Calculated properties

Q: What does DFT (PBEsol) give for ordered Rb2.5Na0.5CO3F (Pm)?
A: The lowest optical-branch frequency at the BZ center (negative for an imaginary mode) is -84.67 cm⁻¹, the relative permittivity ε_r (electronic contribution, averaged over directions) is 2.355 and the zero-frequency electronic refractive index (directional average) is 1.534.

Task: estimate the DFT (PBEsol) result for CoCu8 (I4/mmm).
Answer: lowest optical-branch frequency at the BZ center (negative for an imaginary mode) 153.8 cm⁻¹

Q: What does DFT (PBEsol) give for PdCuIn4 (I422)?
A: The lowest optical-branch frequency at the BZ center (negative for an imaginary mode) is 75.59 cm⁻¹, the ρ_ph(300 K) in the ab plane is 9.593 micro-ohm cm, the c-axis ρ_e-ph at 300 K is 11.28 micro-ohm cm, the λ_e-ph is 0.503 and the 300 K electron mean free path is 10.35 nm.

Task: estimate the MACE-MPA-0 (machine-learned potential) result for Y2InSbO7 (Ama2).
Answer: lowest optical-branch frequency at the BZ center (negative for an imaginary mode) 85.19 cm⁻¹

Task: estimate the DFT (r2SCAN) result for stannite Cu2HgGeS4 (+0.5% biaxial strain in the (110) plane).
Answer: lowest optical-branch frequency at the BZ center (negative for an imaginary mode) 44.19 cm⁻¹

Task: estimate the DFT (PBEsol) result for Rb5Na3S4 (Pm).
Answer: lowest optical-branch frequency at the BZ center (negative for an imaginary mode) 48.69 cm⁻¹, relative permittivity ε_r (electronic contribution, averaged over directions) 3.729 and zero-frequency electronic refractive index (directional average) 1.931

Task: estimate the rVV10 result for ScSeF (C2/m) (+2.25% biaxial strain in the (001) plane).
Answer: lowest optical-branch frequency at the BZ center (negative for an imaginary mode) 83.16 cm⁻¹

Q: What does hybrid DFT (HSE06) give for ZnPbF6 (R-3) (+3% uniaxial strain along [1-100], other dimensions held)?
A: The lowest optical-branch frequency at the BZ center (negative for an imaginary mode) is 77.21 cm⁻¹.